{"formula": "Au6CdAg", "sg": "Cmmm", "xc": "vdW-DF-cx", "enthalpy of formation [eV/atom]": -0.09}
{"formula": "Na2LiZr3Rh3Sn3", "sg": "Imm2, no. 44", "xc": "MACE-MPA-0 (machine-learned potential)", "enthalpy of formation [eV/atom]": -0.51}
{"formula": "BaSrAuP", "sg": "F-43m", "xc": "HSE", "enthalpy of formation [eV/atom]": -0.92}
{"formula": "ZrWTiN2", "sg": "Cc, no. 9", "xc": "vdW-DF-cx", "remark": "doubtful: it includes the strain energy of another functional's geometry", "enthalpy of formation [eV/atom]": -1.43}
{"formula": "Ba2AlTaO6", "sg": "P4/mmm, no. 123", "xc": "HSE", "remark": "doubtful: it includes the strain energy of another functional's geometry", "enthalpy of formation [eV/atom]": -3.10}
{"formula": "NbPd5Zn", "sg": "P4/mmm", "xc": "r²SCAN", "enthalpy of formation [eV/atom]": -0.42}
{"formula": "Cu2MgSiS3Te", "sg": "Cm", "xc": "DFT-LDA", "enthalpy of formation [eV/atom]": -0.64}
{"formula": "TiSiO4", "sg": "I-4, no. 82", "xc": "GGA-PBEsol", "enthalpy of formation [eV/atom]": -2.95}